DFT results

H-covered InN(0001) surface, reaction Al(CH3)3(g) + H* → Al(CH3)2* + CH4(g) (exchange with a surface group; the molecule's C atom bonds to the surface group's H atom, and the rest of the molecule stays on the surface) at a surface In atom, H coverage of 3/4 monolayer, surface supercell of 1.30 nm² | rev-vdW-DF2//r²SCAN+rVV10 (remark: not checked against measurements; a carrier lies partly on the slab's underside; the barrier may be largely the molecule's release from another site; the product isn't quite the equation's) | reverse barrier from the adsorbed products: 1.69 eV
near-interface V_O, amorphous SiO2 on 1L MoS2, 3.2 Å into the amorphous SiO2 from interface 1, total charge +1, reaction: Si-H-Si → Si-Si + H on a nearby anion | HISS (remark: one path at one site in one model; the products have a lower arrangement; not checked against measurements) | back-reaction barrier, E_b,rev: 2.01 eV | energy difference between final and initial states, E_f − E_i: 0.38 eV
Si dangling bond with mixed back-bonding (two O, one Si) near SiO2-covered Si(111), 1.4 Å into the amorphous SiO2 from interface 1, total charge 0, reaction: Si• + H2O → Si-OH + H | HISS (remark: one path at one site in one model; the bonds that change differ from those named; the released atom ends up bonded, not free; an end point may not be fully relaxed; the path dips below its end; only one step of a longer route, starting from an intermediate; not checked against measurements) | back-reaction barrier, E_b,rev: 0.77 eV
β-Si3N4(0001) surface with 6.0 NH2/nm² and 6.0 NH/nm², reaction N-H* + N-Si(NH2)3* → (N)2Si(NH2)2* + NH3 (condensation; following N-H* + SiCl4 → N-SiCl3* + HCl and then N-SiCl3* + NH3 → N-SiCl2(NH2)* + HCl and then N-SiCl2(NH2)* + NH3 → N-SiCl(NH2)2* + HCl and then N-SiCl(NH2)2* + NH3 → N-Si(NH2)3* + HCl; the grafted Si is bonded to one NH of the surface), simulation cell of area 1.50 nm² | RPBE//r²SCAN+rVV10 (remark: not checked against measurements; a higher saddle may lie on the way; the by-product is still bonded) | reverse barrier from the adsorbed products: 0.22 eV
diamond(100)-(2×1), with one H on each dimer atom, etch step (*C)2(*CH)CH + HCl(g) → (*C)2CHCl + *CH2 (HCl breaking the C-C dimer bond), in-plane cell area of 1.01 nm² | RPBE//r²SCAN+rVV10 (remark: r2SCAN+rVV10 missed its lab check on barriers; a higher saddle may lie on the way; the saddle covers only a later part of the step; the saddle covers only part of the step) | back-reaction barrier: 0.11 eV
•Ga≡As3 defect near the Al2O3/In0.5Ga0.5As(110) interface, 1.2 Å into the In0.5Ga0.5As from interface 1, the upper (110) face of In0.5Ga0.5As against Al2O3, total charge +1, reaction: Ga-H + H on an anion → bare Ga + H2 | r²SCAN (remark: one path at one site in one model; an end point may not be fully relaxed; the products have a lower arrangement; not checked against measurements) | back-reaction barrier, E_b,rev: 0.15 eV | energy difference between final and initial states, E_f − E_i: 1.01 eV
O vacancy near where Al2O3 meets the (0001) face of 4H-SiC, 3.4 Å into the amorphous Al2O3 from interface 1, the Si face, (0001), of 4H-SiC against Al2O3, total charge +1, reaction: H in the O vacancy → the vacancy + H on a nearby anion | HSE06 (remark: one path at one site in one model; may include a change elsewhere in the stack; more than one step, with one saddle converged; the products have a lower arrangement; not checked against measurements) | back-reaction barrier, E_b,rev: 1.37 eV
hydroxylated rutile-phase SnO2(110) bearing 4.7 terminal and 4.7 bridging OH groups per nm², reaction O-ZnMe* + H2O → O-Zn(OH)* + CH4 (co-reactant's ligand exchange; following O-H* + ZnMe2 → O-ZnMe* + CH4; the grafted Zn is bonded to one O and one OH of the surface), surface supercell of 1.29 nm² | rev-vdW-DF2//r²SCAN+rVV10 (remark: r2SCAN+rVV10 missed its lab check on barriers; other bonds change too; sensitive to the slab's thickness) | reverse barrier from the adsorbed products: 1.38 eV
Si(100)(2×1)-Cl, one Cl atop each dimer atom, etch step (*Si)SiCl3 + Br(g) → *Si• + SiBrCl3(g) (Br• breaking the last Si-Si back bond; once the site has reacted with 2 Cl2), cell area 1.18 nm² | rev-vdW-DF2//r²SCAN+rVV10 (remark: r2SCAN+rVV10 missed its lab check on barriers; a lower path may exist; includes the strain of a crowded layer; its electronic state is in doubt; semilocal DFT tends to lower or remove radicals' barriers) | reverse barrier from the adsorbed products: 4.04 eV
a-Al2O3/a-SiO2 interface with a nearby oxygen vacancy, 2.1 Å into the amorphous Al2O3 from interface 1, total charge +2, reaction: H in the O vacancy + H on a nearby anion → the vacancy + H2 | r²SCAN (remark: one path at one site in one model; an end point may not be fully relaxed; may include a change elsewhere in the stack; not checked against measurements) | back-reaction barrier, E_b,rev: 1.06 eV
α-cristobalite SiO2(101) with a single-silanol density of 4.9 nm⁻², reaction O-Al(NMe2)2* + NH3 → O-Al(NH2)(NMe2)* + HNMe2 (co-reactant's ligand exchange; following O-H* + Al(NMe2)3 → O-Al(NMe2)2* + HNMe2; the grafted Al is bonded to one O and one OH of the surface), simulation cell of area 1.63 nm² | RPBE//r²SCAN+rVV10 (remark: r2SCAN+rVV10 missed its lab check on barriers; a higher saddle may lie on the way; the saddle covers only a later part of the step; the saddle covers only part of the step) | reverse barrier from the adsorbed products: 0.09 eV
chlorinated monoclinic HfO2(-111), with 9.2 Cl per nm², ligand transfer Cl* + HI → I* + HCl, which hands I to a top Hf atom (originally bonded to 4 O and 3 Cl), 1.31 nm² cell | HSE06-D3(BJ)//r²SCAN+rVV10 (remark: r2SCAN+rVV10 missed its lab check on barriers; a far lower form of the product probably exists; a lower path may exist; includes the strain of a crowded layer; the saddle may be that of another motion) | reverse barrier from the adsorbed products: 0.30 eV
O-vacancy defect close to the Al2O3 (amorphous)/ZnO(11-20) heterointerface, 2.1 Å into the amorphous Al2O3 from interface 1, total charge +2, reaction: H in the O vacancy + H on a nearby anion → the vacancy + H2 | HISS (remark: one path at one site in one model; only one step of a longer route, starting from an intermediate; not checked against measurements) | back-reaction barrier, E_b,rev: 0.50 eV
a-HfO2/a-SiO2 interface with a nearby oxygen vacancy, 1.4 Å into the amorphous SiO2 from interface 2, total charge +1, reaction: H in the O vacancy → the vacancy + H on a nearby anion | HISS (remark: one path at one site in one model; an end point may not be fully relaxed; may include a change elsewhere in the stack; more than one step, with one saddle converged; not checked against measurements) | back-reaction barrier, E_b,rev: 2.39 eV
a Ge dangling bond (backed by three Ge) near the interface of Al2O3 on Ge(001), 0.7 Å into the Ge from interface 1, the upper (001) face of Ge against Al2O3, total charge 0, reaction: Ge-H + H2O → Ge-OH + H2 | RPBE (remark: one path at one site in one model; an end point may not be fully relaxed; the climb out of an intermediate well exceeds this barrier; more than one step, with one saddle converged; not checked against measurements) | back-reaction barrier, E_b,rev: 0.94 eV
hydrogen-terminated germanium (111) with one Ge-H bond per top-layer atom, etch step (*Ge)GeF3 + HF(g) + HF(g) → *GeH + GeF4(g) + HF(g) (HF breaking the last Ge-Ge back bond, with a second HF as the proton's relay; once the site has reacted with 2 HF), in-plane cell area of 1.25 nm² | RPBE//r²SCAN+rVV10 (remark: r2SCAN+rVV10 missed its lab check on barriers; may include the relief of strain in an etched pit; other bonds change too) | reverse barrier from the adsorbed products: 1.11 eV
H-covered Ge(001)-2×1, reaction GeH4(g) + H* → GeH3* + H2(g) (exchange with a surface group; the molecule's Ge atom gives one of its own H atoms to the leaving group, and takes the surface's) at a surface Sn atom next to Ge, 2.56 nm² cell | RPBE//r²SCAN+rVV10 (remark: not checked against measurements; the path's product lies well above the lowest) | reverse barrier from the adsorbed products: 1.45 eV
As atom with a dangling bond and two back bonds to Ga near the boundary between Al2O3 and As-terminated (001) GaAs, 0.7 Å into the GaAs from interface 1, the upper As-terminated (001) face of GaAs against Al2O3, total charge +1, reaction: As-H → bare As + H in a nearby bond | HSE06 (remark: one path at one site in one model; a route with other bond changes is lower; the bonds that change differ from those named; not checked against measurements) | back-reaction barrier, E_b,rev: 0.68 eV
Ge-centred dangling bond with Si₂Ge back-bonds near the SiO2/Si0.75Ge0.25(001) interface with Si0.75Ge0.25 at its own relaxed lattice constant, 1.4 Å into the Si0.75Ge0.25 from interface 1, total charge +1, reaction: Ge-H + H in a bond of the channel → bare Ge + H2 | HSE06 (remark: one path at one site in one model; this method missed its lab check) | back-reaction barrier, E_b,rev: 0.82 eV
silicon dangling bond with two Si neighbors and one O neighbor, near the interface between Si(001) and HfO2, 0.4 Å into the Si from interface 1, the upper (001) face of Si against HfO2, total charge 0, reaction: Si-F + H2O → Si-OH + HF | HSE06 (remark: one path at one site in one model; an end point may not be fully relaxed; the climb out of an intermediate well exceeds this barrier; more than one step, with one saddle converged; not checked against measurements) | back-reaction barrier, E_b,rev: 0.06 eV
regular C–O bond in the interfacial region of SiO2 on 4H-SiC(1-100), 0.4 Å into the amorphous SiO2 from interface 1, total charge 0, reaction: C-O + H2O → C-OH + H-O | r²SCAN+rVV10 (remark: one path at one site in one model; may include a change elsewhere in the stack; the products have a lower arrangement; not checked against measurements) | back-reaction barrier, E_b,rev: 1.30 eV
Ge dangling-bond centre with two Ge and one Si neighbours near the interface of SiO2 and relaxed Si0.25Ge0.75(001), 0.5 Å into the Si0.25Ge0.75 from interface 2, total charge -1, reaction: Ge-H + H in a bond of the channel → bare Ge + H2 | HSE06 (remark: one path at one site in one model; the bonds that change differ from those named; the products have a lower arrangement; this method missed its lab check) | back-reaction barrier, E_b,rev: 0.38 eV | energy difference between final and initial states, E_f − E_i: 0.75 eV
a Si dangling bond (backed by two Si and one Ge) near the interface of HfO2/SiO2 on Si0.75Ge0.25(001) strained to Si, 0.4 Å into the Si0.75Ge0.25 from interface 1, the upper (001) face of Si0.75Ge0.25 against SiO2, total charge -1, reaction: Si-H → H in one of that atom's back bonds | HSE06 (remark: one path at one site in one model; the bonds that change differ from those named; this method missed its lab check) | back-reaction barrier, E_b,rev: 0.33 eV
clean Si0.5Ge0.5(001)-2×1, strained to the lattice of Si (−2.0%), reaction BH3(g) → BH2* + H* (dissociative adsorption; BH2 goes to the Ge atom and H to the Si atom) at the two atoms of one dimer (bare Si and bare Ge), 2.36 nm² cell | rev-vdW-DF2//r²SCAN+rVV10 (remark: r2SCAN+rVV10 missed its lab check on barriers; one random arrangement of the alloy; other bonds change too) | reverse barrier height E_b,rev: 0.24 eV